* Ga<sub>2</sub>PtIrCa in P4/nmm: r2SCAN volume per atom 18.5 Å^3/atom
* In<sub>4</sub>Au<sub>2</sub>Pd<sub>3</sub> in C2/m: r2SCAN electron occupation of the 5p subshell per indium atom 2.0, In 5p-band center vs. E<sub>F</sub> (occupied states) -3.82 eV
* Os<sub>2</sub>GdCP in Cmcm: r2SCAN normalized volume derivative of the magnetic moment, (V/M)(dM/dV) 0.02, bulk modulus (K) 223 GPa
* 51R-SiC in R3m: r2SCAN electron effective mass m<sub>n</sub>* (density of states) 1.3 m_e, effective conduction band density of states (300 K) 3.7e+19 cm^-3, gap to the next-higher conduction band 0.03 eV, hole eff. mass 1.5 m_e, density-of-states mass m<sub>d</sub>* for holes 2.3 m_e, 300 K effective density of valence-band states N<sub>V</sub> 8.7e+19 cm^-3 [expt.: SiC (phase not stated): hole mass 1 m_e]
* Li4Sr3Sb4 in Immm: r²SCAN+rVV10 ε<sub>2</sub> at 3 eV excluding the intraband (Drude) term 12, ε<sub>2</sub> at 5 eV excluding the intraband (Drude) term 7.7
* NaTlSbBr6 in P312: r²SCAN+rVV10 E<sub>f</sub> -0.88 eV atom⁻¹
* Cu<sub>3</sub>PtPd in C2/m: r2SCAN maximum ρλ over the transport axes 11.9 ×10⁻¹⁶ Ω m²
* UBa<sub>2</sub>KO<sub>5</sub> in Immm: r²SCAN+U electron occupation of the 3p subshell per potassium atom 6.0, VBM-referenced center of mass of the occupied K 3p partial DOS -14.40 eV, electron occupation of the 5p subshell per barium atom 5.9, VBM-referenced center of mass of the occupied Ba 5p partial DOS -12.01 eV, electron occupation of the 6d subshell per uranium atom 1.6, VBM-referenced center of mass of the occupied U 6d partial DOS -3.71 eV